{"formula": "BaAgTe2", "sg": "P4/nmm", "xc": "r2SCAN+rVV10", "energy of formation [eV/atom]": -1.09}
{"formula": "ThLiNSe", "sg": "#166", "xc": "r2SCAN meta-GGA", "energy of formation [eV/atom]": -1.91}
{"formula": "NiIr₂Ge", "sg": "#69", "xc": "r2SCAN meta-GGA", "energy of formation [eV/atom]": -0.11}
{"formula": "ordered Ba₀.₅Sr₀.₅MgGe", "sg": "#99", "xc": "r2SCAN meta-GGA", "energy of formation [eV/atom]": -0.63}
{"formula": "Fe₂Ca₃O₅Br₂", "sg": "#139", "xc": "r2SCAN+U+rVV10", "energy of formation [eV/atom]": -2.41}
{"formula": "ZrZn₂F₈", "sg": "#12", "xc": "r2SCAN meta-GGA", "energy of formation [eV/atom]": -3.18}
{"formula": "NbMg₂BO₆", "sg": "#62", "xc": "r2SCAN meta-GGA", "energy of formation [eV/atom]": -2.94}
{"formula": "Nb₄C₂BiAs", "sg": "#187", "xc": "r2SCAN meta-GGA", "energy of formation [eV/atom]": -0.53}